Simulation summary

At the HSE06 level, an O vacancy near the interface of amorphous Al2O3 on amorphous InGaZn4O7 (5.0 Å into the amorphous InGaZn4O7 from interface 2, at a site bonded to 1 Ga + 3 In + 1 Zn) (remark: one site in one model; one charge is only metastable; the glass itself may hold the carrier; not converged with the cell's size; a lower structure may be missing; this method missed its lab check; includes rebonding) shows a vertical charge transition level above the VBM of amorphous InGaZn₄O₇ (charge +1 → +2) of 1.41 eV, a reorganisation energy released in charge state +2 after vertical charge transition from +1 of 1.07 eV and a mass-weighted distortion ΔQ (+2/+1) of 5.6 amu^½ Å.